When Ba3InN (C2/m) is calculated with DFT-r2SCAN, the maximum local moment m_max is 0.54 μB, the magnetisation μ_0M is 0.00 T, the modulus of the electron spin polarization P(E_F) is 0.0 % and the energy by which FM order is favored over the best competing order is -109 meV per magnetic atom.